At the r2SCAN level, Hf2Ni (space group I4/mcm) shows a lowest plasmon of 9.03 eV.
At the r2SCAN level, Hf6ON2 (space group P-31m) shows a lowest plasmon of 17.30 eV and a width of hyperbolic range of 0.00 eV.
At the r2SCAN level, Ta3WRu (space group Cmcm) shows a lowest plasmon of 15.57 eV and a width of hyperbolic range of 0.00 eV.
At the r2SCAN level, TaW (space group P4/nmm) shows a lowest plasmon of 22.92 eV and a width of hyperbolic range of 0.00 eV.
According to r2SCAN, LaIr3Ga2 (space group P6/mmm) has a lowest plasmon of 13.31 eV.
According to r2SCAN+rVV10, Ag2TaSe4 (space group P-42m) has a lowest plasmon of 0.91 eV and a width of clear window above plasmon of 0.41 eV.
According to r2SCAN, SrCa2Au2 (space group Cmc21) has a lowest plasmon of 3.29 eV and a width of clear window above plasmon of 0.00 eV.
At the r2SCAN level, Fe2As (space group P4/nmm) shows a lowest plasmon of 18.25 eV.